Simulation summary

According to DFT (PBE), orthorhombic Fe<sub>2</sub>PtPd<sub>2</sub>Ni<sub>3</sub> (space group Pmm2) has a mass density of 11.09 g/cm^3, an average nearest-neighbor distance of 2.551 angstrom, an a-axis lattice constant of 3.767 angstrom, a cell parameter along the b axis of 3.791 angstrom, a length of lattice vector c of 7.294 angstrom and a mean distance d<sub>avg</sub> of the 12 nearest atoms from the Pt site of 2.700 angstrom.